RPBE on rescaled r2SCAN geometries gives a free-standing 0.75 nm thick (100) film of RuAl (Pm-3m) (5 atomic layers, both faces Al-terminated, with 5.6 O atoms/nm² adsorbed in an ordered layer on the top face, 300 K, current along [010]) (remark: not checked against measurements) a ballistic conductance per width of 5.33 G₀/nm, a ballistic conductance per cross-sectional area of 0.547 ×10¹⁵ S/m², a ratio to the bulk's ballistic conductance per area of 0.441, a ratio to the bulk's conductivity (at the same constant relaxation time) of 0.329 and a ratio to the clean film's ballistic conductance (along the same crystal direction) of 1.12.
RPBE on rescaled r2SCAN geometries gives a freestanding 1.35 nm (100) film of Ir (iridium) (#225) (7 atomic layers, 300 K, current along [011]) (remark: not checked against measurements) a ballistic conductance per width (Fermi level shifted by -0.2 eV) of 30.7 G₀/nm, a ballistic conductance per width (Fermi level shifted by -0.1 eV) of 30.1 G₀/nm, a ballistic conductance per width (Fermi level shifted by +0.1 eV) of 29.8 G₀/nm and a ballistic conductance per width (Fermi level shifted by +0.2 eV) of 30.4 G₀/nm.
PBEsol + non-self-consistent spin-orbit coupling on rescaled r2SCAN geometries gives a freestanding 2.93 nm (100) film of Al1 Pt1 (#198) (24 atomic layers, both faces Al/Pt-terminated and cut 0.92 Å above the next Al/Pt layer, 300 K, current along the more conductive in-plane <100> axis) (remark: not checked against measurements) a ballistic conductance per width (Fermi level shifted by -0.2 eV) of 9.75 G₀/nm, a ballistic conductance per width (Fermi level shifted by -0.1 eV) of 7.42 G₀/nm, a ballistic conductance per width (Fermi level shifted by +0.1 eV) of 6.57 G₀/nm and a ballistic conductance per width (Fermi level shifted by +0.2 eV) of 7.59 G₀/nm.
r2SCAN predicts that a free-standing 1.73 nm thick (111) film of NiAl (Pm-3m) (21 atomic layers, both faces Al-terminated, 300 K, current along [1-21]) (remark: not checked against measurements) has a ballistic conductance per width (Fermi level shifted by -0.2 eV) of 16.4 G₀/nm, a ballistic conductance per width (Fermi level shifted by -0.1 eV) of 16.1 G₀/nm, a ballistic conductance per width (Fermi level shifted by +0.1 eV) of 16.1 G₀/nm and a ballistic conductance per width (Fermi level shifted by +0.2 eV) of 15.0 G₀/nm.
RPBE on rescaled r2SCAN geometries predicts that a freestanding 0.63 nm (100) film of Mo (molybdenum) (#229) (4 atomic layers, with 10.1 N atoms/nm² adsorbed in an ordered layer on the top face, 300 K, current along [001]) (remark: not checked against measurements; functionals differ widely on its moments) has a ballistic conductance per width of 10.8 G₀/nm, a ballistic conductance per cross-sectional area of 1.32 ×10¹⁵ S/m², a ratio to the bulk's ballistic conductance per area of 1.06, a ratio to the bulk's conductivity (at the same constant relaxation time) of 0.529, a share of the ballistic conductance in the majority spin channel of 54 % and a ratio to the clean film's ballistic conductance (along the same crystal direction) of 0.981.
PBEsol + non-self-consistent spin-orbit coupling on rescaled r2SCAN geometries predicts that a freestanding 0.39 nm (001) film of MoSi2 (molybdenum disilicide) (#139) (3 atomic layers, both faces Si-terminated and cut 1.29 Å above the next Mo layer, 300 K, current along [010]) (remark: not checked against measurements; the relaxation wasn't fully converged; functionals differ widely on its moments; run without spin, though it may be magnetic) has a ballistic conductance per width (Fermi level shifted by -0.2 eV) of 7.07 G₀/nm, a ballistic conductance per width (Fermi level shifted by -0.1 eV) of 7.03 G₀/nm, a ballistic conductance per width (Fermi level shifted by +0.1 eV) of 7.62 G₀/nm and a ballistic conductance per width (Fermi level shifted by +0.2 eV) of 6.16 G₀/nm.
r2SCAN gives a free-standing 0.69 nm thick (100) film of NbAs (I41md) (4 atomic layers, with 2.4 H atoms/nm² adsorbed in an ordered layer on the top face, 300 K, current along [001]) (remark: not checked against measurements; a slightly lower magnetic state may exist) a ballistic conductance per width of 1.97 G₀/nm, a ballistic conductance per cross-sectional area of 0.220 ×10¹⁵ S/m², a ratio to the bulk's ballistic conductance per area of 10.6 and a ratio to the bulk's conductivity (at the same constant relaxation time) of 10.1.
r2SCAN gives a free-standing 0.82 nm thick (111) film of CoSi2 (Fm-3m) (8 atomic layers, both faces Si-terminated and cut 1.53 Å above the next Si layer, 300 K, current along [1-21]) (remark: not checked against measurements) a ballistic conductance per width of 6.50 G₀/nm, a ballistic conductance per cross-sectional area of 0.616 ×10¹⁵ S/m², a ratio to the bulk's ballistic conductance per area of 0.758 and a ratio to the bulk's conductivity (at the same constant relaxation time) of 0.694.
PBEsol on rescaled r2SCAN geometries gives a freestanding 1.75 nm (0001) film of MoP (molybdenum phosphide) (#187) (11 atomic layers, both faces P-terminated, 300 K, current along [11-20]) (remark: not checked against measurements) a ballistic conductance per width (Fermi level shifted by -0.2 eV) of 8.96 G₀/nm, a ballistic conductance per width (Fermi level shifted by -0.1 eV) of 9.58 G₀/nm, a ballistic conductance per width (Fermi level shifted by +0.1 eV) of 14.1 G₀/nm and a ballistic conductance per width (Fermi level shifted by +0.2 eV) of 12.9 G₀/nm.
PBEsol on rescaled r2SCAN geometries predicts that a freestanding 2.29 nm (110) film of Rh (rhodium) (#225) (17 atomic layers, 300 K, current along [1-10]) (remark: not checked against measurements; functionals differ widely on its moments) has a ballistic conductance per width (Fermi level shifted by -0.2 eV) of 48.3 G₀/nm, a ballistic conductance per width (Fermi level shifted by -0.1 eV) of 50.0 G₀/nm, a ballistic conductance per width (Fermi level shifted by +0.1 eV) of 53.5 G₀/nm and a ballistic conductance per width (Fermi level shifted by +0.2 eV) of 54.0 G₀/nm.
r2SCAN predicts that a freestanding 0.64 nm (0001) film of Ru (ruthenium) (#194) (3 atomic layers, with 7.9 H atoms/nm² adsorbed in an ordered layer on the top face, 300 K, current along [11-20]) (remark: not checked against measurements) has a ballistic conductance per width of 11.6 G₀/nm, a ballistic conductance per cross-sectional area of 1.41 ×10¹⁵ S/m², a ratio to the bulk's ballistic conductance per area of 0.965, a ratio to the bulk's conductivity (at the same constant relaxation time) of 0.745 and a ratio to the clean film's ballistic conductance (along the same crystal direction) of 0.861.
RPBE on rescaled r2SCAN geometries gives a freestanding 0.61 nm (100) film of Al3Sc (scandium trialuminide) (#221) (3 atomic layers, both faces Al-terminated, 300 K, current along [010]) (remark: not checked against measurements) a ballistic conductance per width (Fermi level shifted by -0.2 eV) of 8.21 G₀/nm, a ballistic conductance per width (Fermi level shifted by -0.1 eV) of 7.34 G₀/nm, a ballistic conductance per width (Fermi level shifted by +0.1 eV) of 4.45 G₀/nm and a ballistic conductance per width (Fermi level shifted by +0.2 eV) of 4.05 G₀/nm.
RPBE on rescaled r2SCAN geometries gives a freestanding 0.18 nm (100) film of Cu (copper) (#225) (1 atomic layer, 300 K, current along [001]) (remark: not checked against measurements) a ballistic conductance per width (Fermi level shifted by -0.2 eV) of 3.00 G₀/nm, a ballistic conductance per width (Fermi level shifted by -0.1 eV) of 3.05 G₀/nm, a ballistic conductance per width (Fermi level shifted by +0.1 eV) of 3.15 G₀/nm and a ballistic conductance per width (Fermi level shifted by +0.2 eV) of 3.20 G₀/nm.
RPBE on rescaled r2SCAN geometries predicts that a free-standing 0.67 nm thick (100) film of Mo3Si (Pm-3n) (5 atomic layers, both faces Mo/Si-terminated, 300 K, current along the more conductive in-plane <100> axis) (remark: not checked against measurements) has a ballistic conductance per width (Fermi level shifted by -0.2 eV) of 7.27 G₀/nm, a ballistic conductance per width (Fermi level shifted by -0.1 eV) of 8.88 G₀/nm, a ballistic conductance per width (Fermi level shifted by +0.1 eV) of 8.00 G₀/nm and a ballistic conductance per width (Fermi level shifted by +0.2 eV) of 8.35 G₀/nm.
RPBE on rescaled r2SCAN geometries gives a free-standing 0.87 nm thick (111) film of TiSi2 (Fddd) (with a the shortest axis and c the longest, 14 atomic layers, both faces Si-terminated and cut 0.28 Å above the next Si layer, 300 K, current along [1-10]) (remark: not checked against measurements; partly reconstructed from the ideal cut) a ballistic conductance per width (Fermi level shifted by -0.2 eV) of 5.55 G₀/nm, a ballistic conductance per width (Fermi level shifted by -0.1 eV) of 4.99 G₀/nm, a ballistic conductance per width (Fermi level shifted by +0.1 eV) of 4.52 G₀/nm and a ballistic conductance per width (Fermi level shifted by +0.2 eV) of 3.77 G₀/nm.
r2SCAN on rescaled PBEsol geometries gives a freestanding 1.84 nm (100) film of CoAl (cobalt aluminide) (#221) (13 atomic layers, both faces Al-terminated, 300 K, current along [011]) (remark: not checked against measurements) a ballistic conductance per width of 11.3 G₀/nm, a ballistic conductance per cross-sectional area of 0.479 ×10¹⁵ S/m², a ratio to the bulk's ballistic conductance per area of 1.26, a ratio to the bulk's conductivity (at the same constant relaxation time) of 1.31 and a share of the ballistic conductance in the majority spin channel of 70 %.
PBEsol + non-self-consistent spin-orbit coupling on rescaled r2SCAN geometries predicts that a free-standing 1.85 nm thick (100) film of Ag (Fm-3m) (9 atomic layers, 300 K, current along [011]) (remark: not checked against measurements) has a ballistic conductance per width of 20.9 G₀/nm, a ballistic conductance per cross-sectional area of 0.887 ×10¹⁵ S/m², a ratio to the bulk's ballistic conductance per area of 0.960 and a ratio to the bulk's conductivity (at the same constant relaxation time) of 0.899.
PBEsol on rescaled r2SCAN geometries predicts that a freestanding 1.67 nm (001) film of NiSi (nickel monosilicide) (#62) (24 atomic layers, both faces Si-terminated and cut 0.59 Å above the next Ni layer, 300 K, current along [010]) (remark: not checked against measurements; a slightly lower magnetic state may exist) has a ballistic conductance per width of 11.5 G₀/nm, a ballistic conductance per cross-sectional area of 0.535 ×10¹⁵ S/m², a ratio to the bulk's ballistic conductance per area of 0.927 and a ratio to the bulk's conductivity (at the same constant relaxation time) of 0.776.
PBEsol + non-self-consistent spin-orbit coupling on rescaled r2SCAN geometries gives a freestanding 0.45 nm (100) film of Al1 Ir1 (#221) (3 atomic layers, both faces Al-terminated, 300 K, current along [011]) (remark: not checked against measurements) a ballistic conductance per width (Fermi level shifted by -0.2 eV) of 4.06 G₀/nm, a ballistic conductance per width (Fermi level shifted by -0.1 eV) of 4.62 G₀/nm, a ballistic conductance per width (Fermi level shifted by +0.1 eV) of 5.18 G₀/nm and a ballistic conductance per width (Fermi level shifted by +0.2 eV) of 5.09 G₀/nm.
RPBE on rescaled r2SCAN geometries predicts that a freestanding 1.4 nm (110) film of Ta (tantalum) (#229) (6 atomic layers, 300 K, current along [1-1-1]) (remark: not checked against measurements) has a ballistic conductance per width of 23.9 G₀/nm, a ballistic conductance per cross-sectional area of 1.31 ×10¹⁵ S/m², a ratio to the bulk's ballistic conductance per area of 0.772 and a ratio to the bulk's conductivity (at the same constant relaxation time) of 0.605.
PBEsol on rescaled r2SCAN geometries gives a freestanding 1.13 nm (110) film of Al (aluminum) (#225) (8 atomic layers, 300 K, current along [001]) (remark: not checked against measurements) a ballistic conductance per width of 19.1 G₀/nm, a ballistic conductance per cross-sectional area of 1.30 ×10¹⁵ S/m², a ratio to the bulk's ballistic conductance per area of 0.840 and a ratio to the bulk's conductivity (at the same constant relaxation time) of 0.731.